Simulation summary

## Fr2KLuI6 (Fm-3m)
LDA results
remark: doubtful
conduction-band effective mass: 0.76 mₑ

## GaTaO4 (Cmmm)
revTPSS results
conduction-band effective mass: 0.60 mₑ

## Cs$_2$BaMg$_2$S$_4$ (C2/m, no. 12)
PBEsol results
conduction-band effective mass: 0.31 mₑ

## Sr$_4$B$_2$O$_6$BrCl (P3m1, no. 156)
r2SCAN results
conduction-band effective mass: 0.52 mₑ

## Cs4Ca2TeS3 (Cm)
HSE12 results
conduction-band effective mass: 0.33 mₑ

## CaMg2Sb2 (P-3m1), +3% biaxial strain in the (0001) plane, other dimensions held
LDA results
conduction-band effective mass: 0.29 mₑ

## MgPb$_2$S$_2$Se (Immm, no. 71)
PBEsol results
conduction-band effective mass: 0.22 mₑ

## BaAg2SiTeS2Se (Cm)
PBEsol results
conduction-band effective mass: 0.17 mₑ